compound	functional	remark	log10(k_f/s⁻¹) at 200 °C	log10(k_f/s⁻¹) at 300 °C	log10(k_f/s⁻¹) at 400 °C	base-10 logarithm of the per-site reverse rate constant in s⁻¹ at 300 °C and unit coverages
reaction TaH(Cp)* → Ta(Cp)* + H* on Si-terminated TaSi2(10-12)	harmonic transition-state theory on rev-vdW-DF2	this method missed its lab check on barriers	7.9	8.9	9.6	9.1